Calculations on CsYHgSe₃ (Cmcm) with RPBE yield an E_form of -1.16 eV per atom.